Simulation summary

r²SCAN predicts that Ca₂MgAg₄Al₃ (P-4m2, No. 115) has a volume per atom of 21.4 A^3/atom.

r2SCAN+U predicts that Ba2Ag2CuZnF14 (C2/c) has a volume per atom of 13.7 A^3/atom.

r²SCAN predicts that CaSc₄Zn₅ (P4/mmm, No. 123) has a volume per atom of 19.4 A^3/atom.

r2SCAN+rVV10 gives Na3SrEu2Sb2As (Amm2) a volume per atom of 29.1 A^3/atom.

r²SCAN gives Ag₂BiS₃ (P-1, No. 2) a volume per atom of 21.3 A^3/atom.

r²SCAN predicts that Ta2NiRu (I4/mmm) has a volume per atom of 14.9 A^3/atom.

r2SCAN+rVV10 predicts that Rb₄GaBr₇ (C2, No. 5) has a volume per atom of 36.7 A^3/atom.

r2SCAN+rVV10 predicts that Ba₄BiAsI₂ (P2/m, No. 10) has a volume per atom of 43.7 A^3/atom.

r2SCAN+rVV10 predicts that Ba₂AsAt (R-3m, No. 166) has a volume per atom of 42.5 A^3/atom.

r²SCAN predicts that Ba₂AgIn₃Ga₄ (P-4m2, No. 115) has a volume per atom of 25.5 A^3/atom.

r²SCAN gives Nb3Rh3Ir2 (Pmmm) a volume per atom of 15.2 A^3/atom.

r2SCAN+rVV10 predicts that C₁₂H₁₂Cl₂N₂O₃ (P-1, No. 2) has a volume per atom of 10.1 A^3/atom.